DFT results

Calculations on SiO2 in I4_1/amd, No. 141 with PBE yield a density of 3.763 g/cm³, an average distance from each atom to its closest neighbor of 1.773 Å, a lattice parameter a of 3.525 Å, a cell length c of 8.534 Å and a mean Si-site bond distance (CN = 6) of 1.790 Å. Experiment gives SiO2 (hexagonal quartz-like) a density of 2.65 g/cm³.

Calculations on KAuTe5 in Ibam, No. 72 with MACE-MPA-0+D3(BJ) (machine-learned potential) (remark: doubtful: it relaxed to a cell whose proportions differ from the given one's by over 8%) yield an enthalpy of formation of -0.21 eV/atom.